First-principles data

| crystal | theory | result |
|---|---|---|
| Zn0.5625Mg0.4375S0.6875Te0.3125–Hg0.4375Zn0.0625Mg0.5S heterointerface on GaAs(001) | HSE06 + SOC | conduction band offset E_c(Hg0.4375Zn0.0625Mg0.5S) − E_c(Zn0.5625Mg0.4375S0.6875Te0.3125) -0.984 eV; valence band offset E_v(Zn0.5625Mg0.4375S0.6875Te0.3125) − E_v(Hg0.4375Zn0.0625Mg0.5S) 0.857 eV; computed bandgap of Zn0.5625Mg0.4375S0.6875Te0.3125 2.308 eV; computed bandgap of Hg0.4375Zn0.0625Mg0.5S 2.181 eV |
| ZnSe1−xTex (x = 0.3125)–ZnS1−xTex (x = 0.5625) heterointerface on Zn0.5625Mg0.4375Se(001) | HSE06 + SOC | conduction band offset E_c(ZnS0.4375Te0.5625) − E_c(ZnSe0.6875Te0.3125) 0.229 eV; valence band offset E_v(ZnSe0.6875Te0.3125) − E_v(ZnS0.4375Te0.5625) -0.069 eV; computed bandgap of ZnSe0.6875Te0.3125 1.867 eV; computed bandgap of ZnS0.4375Te0.5625 2.026 eV |